DFT results

1. Cd2ZnSSe2 (space group P3m1): r2SCAN+rVV10+SOC heat of formation -0.8 eV atom⁻¹
2. ordered Hf₀.₅Zr₀.₅Pd (space group Pmmm): DFT (r2SCAN) (remark: doubtful) isotropically averaged Drude plasma energy 5.363 eV
3. IrIn₂ (space group I4/mcm): DFT (r2SCAN) frequency of the lowest Γ-point optical mode (negative values denote imaginary frequencies) 67.68 cm^-1
4. hcp Mg (space group P63/mmc), -3.6% uniaxial strain along [11-20]: AM05 (remark: doubtful) E(ε) − E(0) 4.483 meV atom⁻¹
5. Ga₂N (space group P6₃mc): PET-OMAD-S (machine-learned potential) (remark: without LO-TO splitting) maximum zone-center phonon frequency (no LO-TO splitting) 337 cm^-1
6. CaInGe (space group P6₃/mmc): DFT (r2SCAN) frequency of the lowest Γ-point optical mode (negative values denote imaginary frequencies) -73.65 cm^-1
7. Ca₂ZnC₃N₆ (space group C2/m), pressurized to 16 GPa: DFT (PBEsol) (remark: without LO-TO splitting) maximum zone-center phonon frequency (no LO-TO splitting) 2155 cm^-1
8. Mg2AuZn3 (space group R-3m): r2SCAN+SOC heat of formation -0.3 eV atom⁻¹
9. Mg₂Si₂P₃Sb (space group C2): DFT (r2SCAN) frequency of the lowest Γ-point optical mode (negative values denote imaginary frequencies) 99.16 cm^-1
10. Ge2Si3C3 (space group Pm): DFT (PBEsol) cell volume per atom 13 Å³ per atom
11. Ag2HgBr2I2 (space group P1), -0.75% biaxial strain in the (010) plane: AM05 E(ε) − E(0) 0.195 meV atom⁻¹, ⟨σ_∥⟩ (tension positive) -0.119 GPa
12. GeSiC2 (space group P-4m2), +2% biaxial strain in the (001) plane: MACE-MPA-0 (machine-learned potential) cell volume per atom 12 Å³ per atom
13. GaAl₂BP₄ (space group Pm): optPBE-vdW heat of formation -0.4 eV atom⁻¹
14. NbTi₂Mo₅ (space group I4/mmm): hybrid DFT (HSE06) theoretical bandgap energy 0.0 eV
15. NbNi (space group Cmcm): DFT (PBEsol) electronic density of states near the Fermi level (within about 0.2 eV) 1.093 states/eV per atom, mean Fermi speed 2.739 10⁵ m/s, Voigt–Reuss–Hill shear modulus 36.31 GPa, E_VRH 102.9 GPa, isotropically averaged Drude plasma energy 4.502 eV, direction-averaged resistivity scaling figure of merit (ρ_0λ) 7.764 10⁻¹⁶ Ω m² [experiment: NbNi (amorphous): Young's modulus 129 GPa]
16. Ca₂SnGeP₄ (space group I4̄): DFT (PBEsol) electron band mass 1.36 m0